Simulation summary

formula, system, functional, remark, "N 1s core ionization energy (vacuum-level reference, calibrated using one measured peak) [eV]", EB(N 1s) − EB(substrate N 1s) [eV], ΔBE_initial(N 1s) vs. substrate peak [eV], final-state contribution to the N 1s core-level shift relative to the substrate peak [eV]
beta-Si3N4 (10-10) (clean surface), surface N atom (bonded to 3 Si; 0.4 Å below the surface's top heavy atom; one of 12 alike), r2SCAN ΔSCF on r2SCAN+rVV10 geometries, "its lab check passed, but had no case like this", 403.96, 0.44, 0.35, 0.09